DFT results

| Formula | Symmetry | System | Theory | Remark | Local magnetic moment on the Cr atom in charge state +1, within its PAW sphere [Bohr magnetons] | Local magnetic moment on the Cr atom in charge state 0, within its PAW sphere [Bohr magnetons] | Local magnetic moment on the Cr atom in charge state -1, within its PAW sphere [Bohr magnetons] |
|---|---|---|---|---|---|---|---|
| ordered PbZr₀.₅Ti₀.₅O₃ | R3m | Cr(Pb) center, 3a site, CN = 9 (O), d_avg = 2.77 Å | DFT-r2SCAN | a lower state may be missing | 2.63 | 3.19 | 3.15 |